| compound | space group | case | method | result |
|---|---|---|---|---|
| CsCl-type osmium monosilicide | - | - | G₀W₀@r2SCAN | lifetime of electrons at 2 eV by G0W0 9.7 fs; inelastic mean free path of electrons at 2 eV by G0W0 4.4 nm; inelastic mean free path of electrons at 5 eV by G0W0 4.3 nm; lifetime of holes at 2 eV by G0W0 23.2 fs; inelastic mean free path of holes at 2 eV by G0W0 13.3 nm |
| AlTa₃ | #63 | - | G₀W₀@r2SCAN | lifetime of electrons at 2 eV by G0W0 6.5 fs; inelastic mean free path of electrons at 2 eV by G0W0 2.8 nm; inelastic mean free path of electrons at 5 eV by G0W0 0.6 nm; lifetime of holes at 2 eV by G0W0 5.2 fs; inelastic mean free path of holes at 2 eV by G0W0 1.3 nm |
| C₄Ca₃Rh | #71 | start: r²SCAN | G₀W₀@r2SCAN | lifetime of electrons at 2 eV by G0W0 2.72 fs; inelastic mean free path of electrons at 2 eV by G0W0 0.8 nm; lifetime of holes at 2 eV by G0W0 4.3 fs; inelastic mean free path of holes at 2 eV by G0W0 1.3 nm; inelastic mean free path of electrons at 5 eV by G0W0 0.5 nm |
| Ge₃Sr₅ | #140 | - | G₀W₀@r2SCAN | lifetime of electrons at 2 eV by G0W0 6.4 fs; inelastic mean free path of electrons at 2 eV by G0W0 1.3 nm; inelastic mean free path of electrons at 5 eV by G0W0 0.4 nm; lifetime of holes at 2 eV by G0W0 2.3 fs; inelastic mean free path of holes at 2 eV by G0W0 0.6 nm |
| GaGeSr | #194 | - | G₀W₀@r2SCAN | lifetime of electrons at 2 eV by G0W0 6.7 fs; inelastic mean free path of electrons at 2 eV by G0W0 4.0 nm; inelastic mean free path of electrons at 5 eV by G0W0 1.0 nm; lifetime of holes at 2 eV by G0W0 6.9 fs; inelastic mean free path of holes at 2 eV by G0W0 2.74 nm |
| Ba₂N₂Ni₃ | #41 | - | G₀W₀@r2SCAN | lifetime of electrons at 2 eV by G0W0 3.7 fs; inelastic mean free path of electrons at 2 eV by G0W0 1.0 nm; inelastic mean free path of electrons at 5 eV by G0W0 0.4 nm; lifetime of holes at 2 eV by G0W0 2.3 fs; inelastic mean free path of holes at 2 eV by G0W0 0.1 nm |
| InPPt₅ | #123 | - | G₀W₀@r2SCAN | lifetime of electrons at 2 eV by G0W0 10.7 fs; inelastic mean free path of electrons at 2 eV by G0W0 8.7 nm; inelastic mean free path of electrons at 5 eV by G0W0 2.1 nm; lifetime of holes at 2 eV by G0W0 11.7 fs; inelastic mean free path of holes at 2 eV by G0W0 3.02 nm |
| CaZnGa4 | P6/mmm | - | G₀W₀@r2SCAN | lifetime of electrons at 2 eV by G0W0 10.2 fs; inelastic mean free path of electrons at 2 eV by G0W0 9.5 nm; inelastic mean free path of electrons at 5 eV by G0W0 1.7 nm; lifetime of holes at 2 eV by G0W0 8.1 fs; inelastic mean free path of holes at 2 eV by G0W0 7.5 nm |